First-principles data

* NaCoMnO4 (Imma): DFT (PBE) V/N 10.6 Å3/atom
* NOBr (Cm): HSE06+D3 V/N 20.7 Å3/atom
* NpReB4 (Cmmm): DFT (r2SCAN) V/N 10.4 Å3/atom
* monoclinic V5Ni2S10 (No. 12): DFT (r2SCAN) V/N 16.4 Å3/atom
* monoclinic AgCrCs4As3 (No. 6): r2SCAN+rVV10 V/N 36.0 Å3/atom
* rhombohedral Sr2Ba2As2Te (No. 166): r2SCAN+rVV10 V/N 38.2 Å3/atom
* rhombohedral SrLi6ON2 (No. 160): DFT (r2SCAN) V/N 10.2 Å3/atom
* trigonal VNa2F6 (No. 162): r2SCAN+U V/N 12.6 Å3/atom